Computed values

| compound | symmetry | system | method | remark | common logarithm of the permeability coefficient in atoms per metre per second at 100 °C | common logarithm of the permeability coefficient in atoms per metre per second at 400 °C | common logarithm of the permeability coefficient in atoms per metre per second at 800 °C |
|---|---|---|---|---|---|---|---|
| Pd | Fm-3m | N migration by the interstitial mechanism, under 1 bar of N2, as if the solution stayed dilute and no compound formed | PBEsol + harmonic transition-state theory on rescaled r2SCAN geometries and vibrations | the same calculation in r2SCAN missed its lab check on diffusivities; run without spin, though r2SCAN would give the crystal moments | -11.5 | 1.8 | 8.0 |